Computed values

## LiBeAs in P4/nmm, (100) facet, t_film = 5.6 Å
SCAN results
remark: doubtful: it includes the strain energy of another functional's geometry
specific surface energy: 0.74 J m-2

## TiGeSi, thin film exposing the (001) face, approximately 9 Å thick, indexed in the ordered unit cell, with Pd on the outermost Ge sites
vdW-DF-cx results
work function φ: 4.19 eV

## ordered TiGe0.5Si1.5 in P2, Bi substitutional on Ge (Bi_Ge) (site 1 of 2), substituted fraction x = 1/6
PBE results
N(E) within ~0.4 eV of EF: 0.353 states/eV per atom

## Ag2O, thin film exposing the (111) face, with a thickness of about 8 Å
HSE06@PBE results
ionization potential (IP): 5.97 eV